Simulation summary

rev-vdW-DF2 gives orthorhombic Hf4Fe4Ir2Rh2AlIn3 (space group Fmm2) (remark: doubtful: it includes the strain energy of another functional's geometry) an energy of mixing from Hf2Fe2IrRhAl2 and Hf2Fe2IrRhIn2 in the P-4m2 structure of 1.680 meV/atom.